| compound | symmetry | case | method | remark | result |
|---|---|---|---|---|---|
| B1 magnesium monoxide | - | interstitial hydrogen (H_i), net spin moment: 0 μB for charge +1, 1 μB for charge 0 | hybrid DFT (HSE06) | one charge is never the lowest (negative U); one vibration describes it poorly; from an extrapolated curve; such values missed their lab check | S (q = 0, from the q = +1 geometry) 37 |
| hexagonal lanthanum sesquioxide | P-3m1 | substitutional bismuth impurity at the lanthanum site (BiLa), net spin moment: 0 μB for charge +2, 1 μB for charge +1 | hybrid DFT (HSE06) | one charge is never the lowest (negative U); one vibration describes it poorly; such values missed their lab check | S (q = +2, from the q = +1 geometry) 67; effective vibrational energy ħΩ of the charge +2 state along the +2/+1 configuration coordinate 26 meV; S (q = +1, from the q = +2 geometry) 45; effective vibrational energy ħΩ of the charge +1 state along the +2/+1 configuration coordinate 29 meV; emission bandwidth at 0 K for electron capture by a center of charge +2 0.42 eV |
| α-aluminum(III) oxide | R-3c | carbon–hydrogen complex (C_O–H_i), net spin moment: 0 μB for charge +1, 1 μB for charge 0 | hybrid DFT (HSE06) | a lower electronic state was found; one vibration describes it poorly; such values missed their lab check | S (q = +1, from the q = 0 geometry) 25; effective vibrational energy ħΩ of the charge +1 state along the +1/0 configuration coordinate 71 meV; S (q = 0, from the q = +1 geometry) 76; effective vibrational energy ħΩ of the charge 0 state along the +1/0 configuration coordinate 61 meV |
| quartz (silicon(IV) oxide) | P3_221 | magnesium–phosphorus complex (MgSi–PSi), net spin moment: 1 μB for charge -2, 0 μB for charge -3 | hybrid DFT (HSE06) | one charge is never the lowest (negative U); the pair isn't bound at some charges; an unsure charge correction; one vibration describes it poorly; such values missed their lab check | S (q = -2, from the q = -3 geometry) 59; effective vibrational energy ħΩ of the charge -2 state along the -2/-3 configuration coordinate 46 meV; S (q = -3, from the q = -2 geometry) 45; effective vibrational energy ħΩ of the charge -3 state along the -2/-3 configuration coordinate 59 meV; emission bandwidth at 0 K for hole capture by a center of charge -3 0.55 eV |
| monoclinic hafnium(IV) oxide | P2_1/c | vacancy–hydrogen complex (V_O–H_i), 4-fold Hf-coordinated O site, mean distance 2.20 Å, total magnetic moment 1 μB for q = 0 and 0 μB for q = -1, metastable configuration for q = 0 | DFT (r2SCAN) | one charge is never the lowest (negative U); one vibration describes it poorly; such values missed their lab check | S (q = 0, from the q = -1 geometry) 31; effective vibrational energy ħΩ of the charge 0 state along the 0/-1 configuration coordinate 47 meV; effective vibrational energy ħΩ of the charge -1 state along the 0/-1 configuration coordinate 40 meV |
| wurtzite zinc monoxide | P6_3mc | substitutional tellurium impurity at the oxygen site (TeO), net spin moment: 0 μB for charge +6, 1 μB for charge +5 | DFT (r2SCAN) | the same atoms are lower as another defect; it has rearranged away from the named sites; one charge is never the lowest (negative U); an unsure charge correction; one vibration describes it poorly; from an extrapolated curve; such values missed their lab check | S (q = +6, from the q = +5 geometry) 100; S (q = +5, from the q = +6 geometry) 100 |
| indium gallium zinc oxide | P2/m | oxygen–oxygen complex (O_i–O_i), cation-ordered structure, total magnetic moment 1 μB for q = +1 and 0 μB for q = 0 | HISS | one charge is never the lowest (negative U); the pair isn't bound at some charges; one vibration describes it poorly; such values missed their lab check | S (q = +1, from the q = 0 geometry) 57; effective vibrational energy ħΩ of the charge +1 state along the +1/0 configuration coordinate 21 meV; S (q = 0, from the q = +1 geometry) 55; effective vibrational energy ħΩ of the charge 0 state along the +1/0 configuration coordinate 35 meV; emission bandwidth at 0 K for electron capture by a center of charge +1 0.42 eV |
| β-trisilicon tetranitride | P6_3/m | carbon–titanium complex (CSi–TiSi), total magnetic moment 1 μB for q = -1 and 0 μB for q = -2, metastable configuration at q = -2 | DD-r2SCAN | it has rearranged away from the named sites; a lower electronic state was found; one vibration describes it poorly; such values missed their lab check | S (q = -1, from the q = -2 geometry) 54; effective vibrational energy ħΩ of the charge -1 state along the -1/-2 configuration coordinate 36 meV; S (q = -2, from the q = -1 geometry) 41; effective vibrational energy ħΩ of the charge -2 state along the -1/-2 configuration coordinate 38 meV; emission bandwidth at 0 K for hole capture by a center of charge -2 0.57 eV |
| beta-gallium sesquioxide | C2/m | carbon–vacancy complex (CO–VO), O sites with 3 Ga ligands, mean bond length 1.91 Å, and 4 Ga ligands, mean bond length 2.01 Å, net spin moment 0 μB when the charge is 0 and 1 μB when it is -1 | HISS | one charge is never the lowest (negative U); one vibration describes it poorly; from an extrapolated curve; such values missed their lab check | S (q = -1, from the q = 0 geometry) 100 |
| monoclinic ZrO2 | P21/c | C on O's site, on the O site with 4 Zr neighbours at a mean 2.21 Å, net spin 0 μB at charge 0 and 1 μB at charge -1, in a metastable form at charge 0 | DD-r2SCAN | one charge is never the lowest (negative U); a lower electronic state was found; one vibration describes it poorly; from an extrapolated curve; such values missed their lab check | S (q = -1, from the q = 0 geometry) 100 |